Crystal & Symmetry & System & Functional & Remark & Energy of formation [eV] \\
\hline
Rb$_2$KAu$_3$Bi$_2$ & R-3m & neutral vacancy on the Au sublattice ($\mathrm{V_{Au}}$), supercell size: 32 atoms, reference: pure elements & GAM & doubtful: it includes the strain energy of another functional's geometry & 0.6 \\
LaY3Pd12 & P4/mmm & neutral La-on-Y antisite (site 1 of 2), 32-atom cell, from the pure elements & r2SCAN & - & 0.3 \\
ZnCuPt$_2$ & P4/mmm, No. 123 & neutral vacant Pt site, vs. pure elements, 32 atoms/cell & vdW-DF-cx & doubtful: it includes the strain energy of another functional's geometry & 2.1 \\
Cd$_2$CaCs$_2$S$_4$ & C2/m, No. 12 & neutral interstitial Cu, vs. pure elements, 36 atoms/cell & BEEF-vdW & doubtful: it includes the strain energy of another functional's geometry & 2.1 \\
Ba2Au4AgSi3 & P-4m2 & neutral Ba vacancy, 30-atom cell, from the pure elements & r2SCAN & - & 3.7 \\
AgAu$_3$ & Cmmm, No. 65 & neutral vacant Ag site, 32-atom host supercell, Au-rich regime & WC & doubtful: it includes the strain energy of another functional's geometry & 1.1 \\
CrAsSe & Pca2$_1$, No. 29 & neutral vacant Se site, vs. pure elements, 24 atoms/cell & PET-OMat-S (machine-learned potential) & - & 2.6 \\
Hg3ZnSe2Te2 & R3m & neutral Hg vacancy (site 3 of 3), 32-atom cell, from the pure elements & PBEsol & doubtful & 1.0 \\
ordered In$_{0.75}$Ga$_{0.25}$Sb & C2, No. 5 & neutral native Sb interstitial, vs. pure elements, 24 atoms/cell & PET-MAD-S 1.6 (machine-learned potential) & doubtful: a label or description may not fit the structure that was computed & 0.8 \\
ordered Rb$_{1.5}$K$_{0.5}$NaBi & P3m1, No. 156 & neutral interstitial Li, vs. pure elements, 32 atoms/cell & PBEsol & - & 0.6 \\
Sn$_3$AlCu$_4$La$_2$ & P$\bar{4}$m2, No. 115 & neutral antisite Al on the La sublattice, vs. pure elements, 30 atoms/cell & r2SCAN & - & 4.0 \\
Cd$_3$Ag$_3$Mg$_2$ & P$\bar{6}$m2, No. 187 & neutral vacant Cd site, vs. pure elements, 24 atoms/cell & r2SCAN+D3(BJ) & doubtful: it includes the strain energy of another functional's geometry & 0.9 \\